DFT results

dysprosium oxide (Dy2O3) (R-3c); r2SCAN meta-GGA (remark: 4f moments left out); net magnetization: 0.00 Bohr magnetons per atom
NH4CuCl3 (P222); r²SCAN+rVV10; net magnetization: 0.00 Bohr magnetons per atom
Rb3Cu2Ge2Cl13 (Pmm2); r²SCAN+rVV10; net magnetization: 0.00 Bohr magnetons per atom
rubidium lithium iron oxide (RbLiFe2O4) (P6_322); r2SCAN meta-GGA; net magnetization: 0.00 Bohr magnetons per atom
Lu2CI2 (Ibam); r²SCAN+rVV10; net magnetization: 0.00 Bohr magnetons per atom
LiOH·2H2O (Pm); r²SCAN+D4; net magnetization: 0.00 Bohr magnetons per atom
BeB2C2 (P-4n2); r2SCAN meta-GGA; net magnetization: 0.00 Bohr magnetons per atom
ScVC2 (P63/mmc); r2SCAN meta-GGA; net magnetization: 0.00 Bohr magnetons per atom
KNa2BN2 (I4/mmm); r2SCAN meta-GGA; net magnetization: 0.00 Bohr magnetons per atom
Sc-Fe-Be compound Sc2Fe3Be (P6_3/mmc); r2SCAN meta-GGA; net magnetization: 0.00 Bohr magnetons per atom
Ba3Zn2As4 (C2/m); r2SCAN meta-GGA; net magnetization: 0.00 Bohr magnetons per atom
aluminum vanadium oxide (AlVO4) (I4_1md); r2SCAN meta-GGA; net magnetization: 0.00 Bohr magnetons per atom
SrCrO4 (I41/amd); DFT (PBE); net magnetization: 0.00 Bohr magnetons per atom
Ti-Co-Rh-Sn compound TiCoRhSn (F-43m); r2SCAN meta-GGA; net magnetization: 0.50 Bohr magnetons per atom
tantalum tungsten selenide (TaWSe4) (Pm); r²SCAN+rVV10; net magnetization: 0.00 Bohr magnetons per atom
KVHCl2 (Cmcm); r²SCAN+rVV10; net magnetization: 0.00 Bohr magnetons per atom
lead lutetium silver fluoride (PbLuAgF6) (P-6); PBE0; net magnetization: 0.00 Bohr magnetons per atom
NaAgGeS3 (Cc); HSEsol; net magnetization: 0.00 Bohr magnetons per atom
lithium beryllium chloride (Li2BeCl4) (Pnma); r²SCAN0; net magnetization: 0.00 Bohr magnetons per atom
Na4MgMn3As4 (P-42m); DFT (PBE); net magnetization: 0.00 Bohr magnetons per atom
Ta-Zn compound Ta4Zn3 (P6/mmm); r2SCAN meta-GGA; net magnetization: 0.00 Bohr magnetons per atom
calcium silver fluoride (CaAgF4) (I4/mcm); r2SCAN meta-GGA; net magnetization: 0.00 Bohr magnetons per atom
VOF2 (Ima2); r²SCAN+U+rVV10; net magnetization: 0.00 Bohr magnetons per atom
mercury arsenide (HgAs2) (P-3m1); r²SCAN+D4; net magnetization: 0.00 Bohr magnetons per atom
FeRuO3F2 (Cc); r2SCAN meta-GGA; net magnetization: 0.00 Bohr magnetons per atom
Na2MnO2 (P-1); r2SCAN meta-GGA; net magnetization: 0.00 Bohr magnetons per atom
lithium scandium sulfide (Li5ScS4) (R3m); r2SCAN meta-GGA; net magnetization: 0.00 Bohr magnetons per atom
Sc3Pt3AlSi2 (P-62m); r2SCAN meta-GGA; net magnetization: 0.00 Bohr magnetons per atom
CsLiV2Cl6 (P-6m2); r²SCAN+rVV10; net magnetization: 0.00 Bohr magnetons per atom
cesium lithium molybdenum oxide (CsLiMoO4) (Cc); r²SCANh; net magnetization: 0.00 Bohr magnetons per atom
Sc2IrPt (Fm-3m); DFT (PBE); net magnetization: 0.00 Bohr magnetons per atom
potassium vanadium selenide (KV2Se4) (P-1); DFT (PBE); net magnetization: 0.00 Bohr magnetons per atom